First-principles data

According to HSE06, NiHfTe2 (Cmce, #64) has a calculated VBM–CBM gap of 0.00 eV. According to HSE06, silver zirconium phosphate (AgZr2(PO4)3) (R-3c, #167) has a calculated VBM–CBM gap of 5.81 eV. At the HSE06 level, K2Li2ThO4 (C2/m, #12) shows a calculated VBM–CBM gap of 5.09 eV. According to HSE06, MgCd2F6 (P42/mnm, #136) has a calculated VBM–CBM gap of 5.91 eV.